Simulation summary

shorted metal-ferroelectric-metal structure of Pca2_1 Hf0.5Zr0.5O2(001) with Mo(110) as top and bottom electrodes, 8 cation planes thick, ordered alloy, bcc Mo strained to fit the film, abrupt single-domain model, polarization counted from cubic fluorite, with 1 O removed for each outermost cation at its top interface, polarized away from the top interface by RPBE on r2SCAN+rVV10 geometries (remark: the same calculation in HSE06 missed its lab check) => electron barrier (interface that the polarization points away from) 1.22 eV, electron barrier (interface that the polarization points toward) 1.37 eV, hole barrier (interface that the polarization points away from) 2.93 eV, hole barrier (interface that the polarization points toward) 2.78 eV
clean molybdenum (110) surface, reaction MoO2Cl2 → MoO2Cl* + Cl* at a full inhibitor layer of ethanol (bound by EtOH → C2H5O* + ½ H2; 5.9 per nm²), supercell area 1.54 nm², p_gas = 10 Pa by transition-state theory on optB88-vdW//r2SCAN+rVV10 (remark: not checked against measurements; from a constrained structure, not a true saddle; the adsorbed precursor is ionized, so this holds only at about one per cell; the inhibitors move aside, over an unknown barrier; the top may be a constrained point on the way into the layer; with estimated vibrations) => log10 of the net rate per site in s⁻¹, ignoring competing reactions (250 °C) 4.2, log10 of the net rate per site in s⁻¹, ignoring competing reactions (400 °C) 3.9, log10 of the net rate per site in s⁻¹, ignoring competing reactions (550 °C) 1.0
hydrolytic cleavage of the Si–Cl bond in Si(OH)3-Cl in liquid water, pure water, 3 explicit water molecules added, via the associative pathway by ωB97M-V/SMD//B3LYP-D4 (remark: this method missed its lab check) => Gibbs energy of the reactant complex relative to the separated reactants (25 °C) 5.7 kJ/mol, Gibbs energy of the first transition state relative to the separated reactants (Si-O forms, 25 °C) 39.2 kJ/mol, Gibbs energy of the intermediate relative to the separated reactants (adduct, 25 °C) 18.5 kJ/mol, Gibbs energy of the second transition state relative to the separated reactants (Si-Cl breaks, 25 °C) 20.1 kJ/mol, Gibbs energy of the product complex relative to the separated reactants (25 °C) -20.5 kJ/mol
hydroxylated α-cristobalite SiO2(101) with 4.9 single silanols per nm², reaction O-Mo(NtBu)2(NMe2)* + H2S → O-Mo(NtBu)2(SH)* + HNMe2 (co-reactant's ligand exchange; following O-H* + Mo(NtBu)2(NMe2)2 → O-Mo(NtBu)2(NMe2)* + HNMe2; the grafted Mo is bonded to one O of the surface), cell cross-section 1.63 nm² parallel to the surface by ωB97M-V//r2SCAN+rVV10 (remark: r2SCAN+rVV10 missed its lab check on barriers) => activation barrier (from an intermediate) 0.65 eV, transition-state energy (relative to the separated reactants) -0.03 eV, reverse barrier (from an intermediate) 0.89 eV, overall barrier (largest rise from any state to a later one, desorption included) 0.92 eV
w-aluminium nitride, N_Al, spin-polarized, total moment 0 μB at charge state 0 and 1 μB at charge state -1, not the lowest-energy structure but a metastable one at charge state -1 by HSE06 (remark: a lower electronic state was found; such values missed their lab check) => emission width at 0 K (hole capture at charge -1) 0.43 eV
antipolar o-ZrO2 (Pbca) with 18.8% La cation substitution compensated by 4.69% vacancies on the O sublattice, σ = 0, single SQS configuration, Zr26La6O61 by PBEsol (remark: not checked against measurements) => energy relative to the monoclinic phase -9.2 meV per formula unit
MoAl12 [Im-3, #204], structure optimized with r2SCAN by PBEsol + Boltzmann transport with a constant mean free path (remark: the same calculation in r2SCAN missed its lab check) => apparent carrier density from the size of the mean Hall coefficient at 295 K 1.28 ×10²² cm⁻³, Hall mobility at 295 K per nm of mean free path 2.26 cm²/(V s)
Hf(NEtMe)4 adsorbed on bare monoclinic ZrO2(-111), adsorbed without dissociation, 0.75/nm² by r2SCAN+rVV10 => shortest bond from adsorbate C to surface Zr 2.91 Å, shortest bond from adsorbate N to surface Zr 2.32 Å, shortest bond from adsorbate Hf to surface O 2.15 Å, shortest bond from adsorbate H to surface Zr 2.28 Å, largest change in Hf-N bond length on adsorption 0.260 Å, largest change in C-N bond length on adsorption 0.026 Å
rhodium aluminide [Pm-3m, #221], Mg_Al by r²SCAN (remark: not checked against measurements) => formation energy relative to that of Mg's most stable site (extreme Rh-rich limit, where a native defect costs no energy) 0.00 eV, formation energy relative to that of Mg's most stable site (extreme Al-rich limit, where a native defect costs no energy) 0.00 eV, formation energy relative to that of Mg's most stable site (chemical potentials midway between their two extremes) 0.00 eV
Ru(EtCp)2 adsorbed on Al-terminated RuAl(100) precovered with 14.9 Al per nm², 1.61 nm² of surface per periodic cell by r2SCAN+rVV10//rev-vdW-DF2 (remark: the same calculation in rev-vdW-DF2 missed its lab check on clean surfaces; the layer is metastable) => adsorption energy (negative if bound) -0.95 eV, change in adsorption energy from the clean surface (positive if weaker) -0.16 eV
low-density amorphous InGaZnO4 (5.53 g/cm³), Zn atom (bonded to 4 O; to 5 O without the defect; 3.58 Å from the defect) at interstitial H (charge -1; as a hydroxyl; nearest metals Ga at 2.3 Å, Zn at 2.4 Å, Zn at 2.7 Å, Ga at 2.8 Å and In at 2.9 Å) by HSE06 on r2SCAN geometries (remark: such values missed their lab check; a learned potential made the glass; metals trap two of the electrons, and in HSE06 such forms are almost never as stable as charge +1) => quadrupole coupling C_Q of ⁶⁷Zn -19.7 MHz
Al(C2H5)3/NiAl(110) (Al/Ni termination, Cp precoverage 1.8 nm⁻²), 1.64 nm² of surface per periodic cell by r2SCAN+rVV10//rev-vdW-DF2 (remark: the same calculation in rev-vdW-DF2 missed its lab check on clean surfaces; the clean surface's cell may differ in width) => change in adsorption energy from the clean surface (positive if weaker) 0.03 eV